Calculated properties

crystal, symmetry, case, method, remark, result
alpha-SnO, P4/nmm, Rh on Sn's site, DFT-HSE06, an unsure finite-size correction; less sure for a partly filled d or f shell; this method missed its lab check, transition level ε(0/-) measured from the VBM 0.06 eV; transition level ε(0/-) measured down from the CBM 0.29 eV
isolated neutral As–Bi atom pair, -, "lowest-energy state found, zero impact parameter, as a function of c.m. collision energy", scalar-relativistic MP2, not checked against measurements, minimum approach distance at an energy of 300 eV 0.950 angstrom